an optimally tuned hybrid (PBE-based) gives barium copper sulfur fluoride (P4/nmm) a tuned share of exact exchange at short range of 25.4 % and a spread of the Wannier function that it's tuned on of 2.03 Å². an optimally tuned hybrid (PBE-based) predicts that AsIO6 (R-3) has a tuned share of exact exchange at short range of 24.1 % and a spread of the Wannier function that it's tuned on of 0.81 Å². an optimally tuned hybrid (PBE-based) gives lithium strontium germanate (I4̄2m) a tuned share of exact exchange at short range of 30.0 % and a spread of the Wannier function that it's tuned on of 1.09 Å². an optimally tuned hybrid (PBE-based) gives CsBaSb (P4/nmm) a tuned share of exact exchange at short range of 30.3 % and a spread of the Wannier function that it's tuned on of 5.68 Å².